Calculated properties

Compound & Space group & System & Functional & Remark & Result \\
\hline
Pd on S's site in free-standing monolayer 1T-SnS2 & - & - & rev-vdW-DF2 & a lower bound, as the guest's own compounds aren't counted; not checked against measurements & E$_{form}$ of the neutral defect, Sn-rich, Pd reference: fcc bulk 1.05 eV; E$_{form}$ of the neutral defect, S-rich, Pd reference: fcc bulk 1.61 eV \\
ZnCl$_2$ on pristine hexagonal wurtzite ZnO(10-10) & - & coverage 0.75 per nm², intact & r2SCAN+rVV10 & not checked against measurements & adsorption energy, negative when adsorption is favourable -2.93 eV \\
amorphous gallium zinc oxide with an atomic Ga:Zn ratio of 1:1 & - & Ga atom (neighbours O at 1.86, 1.90 and 1.92 Å; nearest metal Zn at 2.92 Å; 1.91 Å from the defect) with the most spin in its sphere at an O vacancy (charge +1; the missing O was bonded to 1 Ga and 3 Zn; nearest metals Ga at 1.9 Å, Zn at 2.5 Å, Zn at 2.6 Å, Zn at 2.7 Å and Ga at 3.6 Å) & DFT (r2SCAN) & not checked against measurements; a learned potential made the glass; this method's Ga and In couplings were 30 to 70% too small in two measured radicals; the isotropic part lacks core polarization; this form is never the stable one in HSE06 & ⁶⁹Ga Fermi-contact hyperfine constant 3202 MHz; smallest-magnitude principal value of the ⁶⁹Ga hyperfine tensor 3126 MHz; intermediate-magnitude principal value of the ⁶⁹Ga hyperfine tensor 3128 MHz; ⁶⁹Ga HFC tensor principal value of greatest magnitude 3351 MHz \\
decomposition of adsorbed SiCl$_3$OC(CH$_3$)(CHC(CH$_3$)(O)) to adsorbed SiCl$_2$OC(CH$_3$)(CHC(CH$_3$)(O)) and an adsorbed chlorine atom on the silicon-terminated (011) surface of PtSi (indexed with b < a < c) & - & - & harmonic transition-state theory on RPBE//rev-vdW-DF2 & - & log10 of the reverse rate constant in s⁻¹ at 300 °C, per site at unit coverages -7.7; common logarithm of the reaction probability per molecule striking the surface from the gas at 300 °C -7.7 \\
amorphous MgSiO3 & - & reaction Si-O + H2O → Si-OH + H-O of one molecule with one Si-O bond, at one 1.62 Å bond picked as typical, with the attacked Si bonded to 4 O, and the leaving O to 2 Si at an angle of 122° to the bond & r2SCAN+rVV10 & not checked against measurements; a learned potential made the glass; other bonds change too; the search is unsure in glasses with a metal & encounter complex energy relative to the infinitely separated molecule and glass -0.91 eV \\
reduced-density amorphous InGaZnO$_4$ (ρ = 5.24 g cm⁻³) & - & In atom (bonded to 5 O; 3.70 Å from the defect) at interstitial H (charge -1; as H on metal; nearest metals In at 1.8 Å, Zn at 2.7 Å, Zn at 2.7 Å, Ga at 2.9 Å and Ga at 3.3 Å) & HSE06 on r2SCAN geometries & such values missed their lab check, which had only other elements; a learned potential made the glass; usually not the lowest form at this charge & C_Q (e²qQ/h) of ¹¹⁵In 186 MHz \\
a-HfO$_2$ slab with 6.7 surface OH per nm² & - & reaction [C5H7O2]* + MoCl5 → Cl* + [C5H7O2]MoCl4* at a full inhibitor layer of acetylacetone (enol) (bound by Hacac + OH* → C5H7O2* + H2O; 3.3 per nm²), less one molecule per cell,, 1.19 nm² cell & rev-vdW-DF2//r2SCAN+rVV10 & not checked against measurements; one patch of a glass that a learned potential made & reaction energy to the adsorbed products, relative to the separated reactants -0.12 eV \\
β-Si$_3$N$_4$(0001) with mixed OH/NH termination (6.0 and 6.0 groups per nm², respectively) & - & reaction N-H* + Hf(NMe2)4 → N-Hf(NMe2)3* + HNMe2 (Hf(NMe2)4 = tetrakis(dimethylamido)hafnium), 1.50 nm² cell, gas at 10 Pa & transition-state theory on HSE06-D3(BJ)//r2SCAN+rVV10 & r2SCAN+rVV10 missed its lab check on sticking probabilities; an upper limit; from a constrained structure, not a true saddle; the slab has a lower form; with estimated vibrations & log10(k/s⁻¹) from the adsorbed state at 250 °C 7.1 \\
polar orthorhombic (Pca21) Hf0.5Zr0.5O2 with Ce on 6.25% of the cation sites & - & clamped to the polar phase's (001) plane at -3% biaxial strain, in its own lowest orientation, one quasi-random Hf15Zr15Ce2O64 cell & DFT (LDA) & not checked against measurements & energy relative to the polar orthorhombic Pca2_1 film -63.0 meV per formula unit \\
gaseous BH3(AsH3) & - & name: (arsine)trihydridoboron & ωB97X-D3(BJ) & - & zero-point energy 1.486 eV; lowest harmonic frequency 185 cm⁻¹; highest harmonic frequency 2558 cm⁻¹ \\
*C$_2$H$_4$ → *CH$_2$CH + *H on Mo$_5$Si$_3$(110) (Si-terminated) & - & - & harmonic transition-state theory on RPBE//rev-vdW-DF2 & - & log10 of the forward rate coefficient in s⁻¹ at 200 °C 3.6; log10 of the forward rate coefficient in s⁻¹ at 300 °C 5.1; log10 of the forward rate coefficient in s⁻¹ at 400 °C 6.2; log10 of the reverse rate constant in s⁻¹ at 300 °C, per site at unit coverages 8.1; common logarithm of the reaction probability per molecule striking the surface from the gas at 300 °C -4.1 \\
wurtzite BeO & - & B interstitial & DD-RSH-CAM & the guest may have taken a host atom's site & minimum B–O interatomic distance in charge state +3 1.45 angstrom \\
amorphous In-Ga-Zn-O (In:Ga:Zn = 4:2:3) & - & In atom (bonded to 5 O at 2.07 to 2.25 Å), defect-free, quenched sample 4 & DFT (r2SCAN) & such values missed their lab check, which had only other elements; a learned potential made the glass; the sign means little, as η is near 1 & C_Q (e²qQ/h) of ¹¹⁵In -103 MHz; quadrupolar asymmetry parameter η$_Q$ 0.97 \\
Σ73 (1 1 12)[1-10] symmetric tilt grain boundary in bcc W & - & - & RPBE & not checked against measurements; may depend on the cell's size & W$_{sep}$ (work of separation) 5.52 J/m² \\
Si & No. 227 & ordered alloy with tin at a site fraction x = 1/32 on the silicon sublattice, neutral Si31Sn cell of symmetry I-43m, in shear on (111) along [11-2], other stresses relaxed & DFT (r2SCAN) & - & relative change in shear-plane spacing at 21% shear strain 0.1 %; relative change in shear-plane spacing at 24.5% shear strain -0.1 %; relative change in shear-plane spacing at 28% shear strain -0.3 %; relative change in shear-plane spacing at 31.5% shear strain -0.6 %; relative change in shear-plane spacing at 35% shear strain -1.0 %; relative change in shear-plane spacing at 38.5% shear strain -1.5 % \\
rhombohedral BaTiO$_3$ & - & Ge on the Ba site, with the pure elements as reservoirs & hybrid DFT (HSE06) & not checked against measurements & formation energy with the Fermi level at midgap 5.00 eV; ground-state defect charge for E$_F$ − E$_V$ = E$_g$/2 0.00 e; energy of formation for net charge +2 with the electron chemical potential at the VBM 1.18 eV; energy of formation for net charge 0 with the electron chemical potential at the VBM 5.00 eV \\